Simulation summary

trigonal SrLa2Se3 (space group P-3m1); DFT (LDA); near-Fermi-level density of states (DOS, window half-width ≈ 0.2 eV) 0.440 states/eV per atom
tetragonal Hf2SnSb3 (space group P-4m2), (100) biaxial strain, ε∥ = +2.25%, ε⊥ = 0; N12; near-Fermi-level density of states (DOS, window half-width ≈ 0.2 eV) 0.373 states/eV per atom; energy relative to the unstrained structure 15.37 meV/atom; mean in-plane stress (negative in compression) 4.745 GPa
tetragonal TaMoRu4Rh2 (space group P4/mmm); DFT (LDA); near-Fermi-level density of states (DOS, window half-width ≈ 0.2 eV) 0.856 states/eV per atom
tetragonal HfNb2VC4 (space group P4/mmm); DFT-PBEsol; near-Fermi-level density of states (DOS, window half-width ≈ 0.2 eV) 0.423 states/eV per atom; Hill shear modulus 211.2 GPa; E_Hill 512.1 GPa; elastic tensor component C11 660.2 GPa; elastic tensor component C12 107.8 GPa; elastic tensor component C13 120.6 GPa
ScZrGa (space group P4/nmm); DFT-PBEsol; near-Fermi-level density of states (DOS, window half-width ≈ 0.2 eV) 0.750 states/eV per atom; Hill shear modulus 45.46 GPa; E_Hill 116.8 GPa; elastic tensor component C11 146.8 GPa; elastic tensor component C12 40.38 GPa; elastic tensor component C13 77.49 GPa
trigonal Co2SnGe2 (space group P-3m1), lattice fixed to that of Co2GaGe2; DFT-HSE06; near-Fermi-level density of states (DOS, window half-width ≈ 0.2 eV) 0.257 states/eV per atom
orthorhombic Hf3TiCN3 (space group Pmmm); AM05; near-Fermi-level density of states (DOS, window half-width ≈ 0.2 eV) 0.364 states/eV per atom
RuB2 (space group Pmmn), -0.5% biaxial strain in the (100) plane; vdW-DF3-opt1; near-Fermi-level density of states (DOS, window half-width ≈ 0.2 eV) 0.221 states/eV per atom; energy relative to the unstrained structure 1.026 meV/atom; mean in-plane stress (negative in compression) -3.328 GPa
IrCu2Ga (space group P4/mmm); DFT (LDA); near-Fermi-level density of states (DOS, window half-width ≈ 0.2 eV) 0.279 states/eV per atom; ⟨vF⟩ 6.256 10⁵ m/s
CrB-type YSi, -1.6% uniaxial deformation along [100]; OFR2; near-Fermi-level density of states (DOS, window half-width ≈ 0.2 eV) 0.524 states/eV per atom; ⟨vF⟩ 4.385 10⁵ m/s; energy relative to the unstrained structure 2.768 meV/atom; uniaxial stress σ (positive in tension) -2.358 GPa
tetragonal LuPd2Ag (space group P4/mmm); r²SCAN+D3(BJ)-ATM+SOC; near-Fermi-level density of states (DOS, window half-width ≈ 0.2 eV) 0.370 states/eV per atom; ⟨vF⟩ 2.964 10⁵ m/s
MgSc2In (space group Fm-3m); DFT (LDA); near-Fermi-level density of states (DOS, window half-width ≈ 0.2 eV) 0.843 states/eV per atom; ⟨vF⟩ 2.277 10⁵ m/s
HfPtNiZn (space group F-43m), +1% biaxial strain in the (111) plane; DFT-PBEsol; near-Fermi-level density of states (DOS, window half-width ≈ 0.2 eV) 0.563 states/eV per atom; ⟨vF⟩ 5.121 10⁵ m/s; energy relative to the unstrained structure 2.443 meV/atom; mean in-plane stress (negative in compression) 2.610 GPa
monoclinic NbSb4 (space group C2/c); DFT-r2SCAN; near-Fermi-level density of states (DOS, window half-width ≈ 0.2 eV) 0.473 states/eV per atom
hexagonal TiSeTe (space group P63mc); rVV10; near-Fermi-level density of states (DOS, window half-width ≈ 0.2 eV) 0.471 states/eV per atom
rhombohedral In3B2P2Sb3 (space group R3m); DFT-HSE06; near-Fermi-level density of states (DOS, window half-width ≈ 0.2 eV) 0.107 states/eV per atom
tetragonal TiRh2Al3 (space group P4/mmm), (001) biaxial strain, ε∥ = +1.5%, ε⊥ = 0; MS-PBEl; near-Fermi-level density of states (DOS, window half-width ≈ 0.2 eV) 0.406 states/eV per atom; energy relative to the unstrained structure 6.810 meV/atom; mean in-plane stress (negative in compression) 5.334 GPa
orthorhombic ZnZr3 (space group Pmmn), lattice fixed to that of MgZr3; DFT (LDA); near-Fermi-level density of states (DOS, window half-width ≈ 0.2 eV) 1.059 states/eV per atom
cubic TaRhNi4 (space group F-43m), +0.75% (001) biaxial strain; DFT-HSE06; near-Fermi-level density of states (DOS, window half-width ≈ 0.2 eV) 0.628 states/eV per atom; energy relative to the unstrained structure 1.694 meV/atom; mean in-plane stress (negative in compression) 3.041 GPa
orthorhombic ZrNbMo (space group Imma); WC; near-Fermi-level density of states (DOS, window half-width ≈ 0.2 eV) 1.055 states/eV per atom
cubic CoGaGe (space group F-43m); DFT-PBEsol; near-Fermi-level density of states (DOS, window half-width ≈ 0.2 eV) 0.642 states/eV per atom; ⟨vF⟩ 5.948 10⁵ m/s; Hill shear modulus 44.92 GPa; E_Hill 121.7 GPa; elastic tensor component C11 190.9 GPa; elastic tensor component C12 114.0 GPa
3R-TaSe2, under an applied pressure of 2 GPa; HSE06+D3(BJ); near-Fermi-level density of states (DOS, window half-width ≈ 0.2 eV) 0.597 states/eV per atom; ⟨vF⟩ 3.678 10⁵ m/s
Co2ZrGe2 (space group I4/mmm), +0.8% biaxial strain in the (110) plane; r²SCAN-L; near-Fermi-level density of states (DOS, window half-width ≈ 0.2 eV) 0.608 states/eV per atom
trigonal HfCrC (space group P3m1); DFT-r2SCAN; near-Fermi-level density of states (DOS, window half-width ≈ 0.2 eV) 0.424 states/eV per atom; ⟨vF⟩ 2.974 10⁵ m/s; spin polarisation near the Fermi level -36.66 %; highest spin moment of any atom 1.988 Bohr magnetons
cubic TaV3 (space group Fm-3m); DFT (LDA); near-Fermi-level density of states (DOS, window half-width ≈ 0.2 eV) 1.781 states/eV per atom; ⟨vF⟩ 3.753 10⁵ m/s
Ge2SSe2Te (space group P3m1); BEEF-vdW; near-Fermi-level density of states (DOS, window half-width ≈ 0.2 eV) 0.453 states/eV per atom
cubic Hf3In (space group Pm-3n); MS-PBEl; near-Fermi-level density of states (DOS, window half-width ≈ 0.2 eV) 0.828 states/eV per atom
Mo2NiRh (space group Pmm2), on the lattice of Mo2IrRh; mBEEF; near-Fermi-level density of states (DOS, window half-width ≈ 0.2 eV) 0.788 states/eV per atom; ⟨vF⟩ 3.885 10⁵ m/s
monoclinic GeSbTe3 (space group P21/m), under an applied pressure of 2 GPa; r²SCAN+rVV10 (remark: doubtful); near-Fermi-level density of states (DOS, window half-width ≈ 0.2 eV) 0.516 states/eV per atom
orthorhombic SrCaNi2Zn (space group Imm2), lattice fixed to that of SrCaPd2Zn; DFT-HSE06; near-Fermi-level density of states (DOS, window half-width ≈ 0.2 eV) 0.418 states/eV per atom
MoPt2-type CrNi2; DFT (LDA); near-Fermi-level density of states (DOS, window half-width ≈ 0.2 eV) 0.953 states/eV per atom; ⟨vF⟩ 2.810 10⁵ m/s
rhombohedral SrAgCuZn (space group R3m); r²SCAN+D3(BJ)-ATM; near-Fermi-level density of states (DOS, window half-width ≈ 0.2 eV) 0.420 states/eV per atom; ⟨vF⟩ 7.776 10⁵ m/s